First-principles data

Ca-doped anatase TiO2 with 2 Ca substituting for Ti and 2 oxygen vacancies per 8 formula units (most stable of the configurations tested, unstressed P-1 structure, axes as in ideal anatase with a ≤ b) was studied in PBEsol on r²SCAN+rVV10 geometries (remark: not checked against measurements; the anatase cell is probably only metastable; the anatase cell is partly reconstructed), where its site-averaged aa component of the O Born effective charge tensor equals -2.44 e, its average Born effective charge of O along the b axis equals -2.24 e and its mean O Born charge Z* parallel to the c axis equals -2.54 e.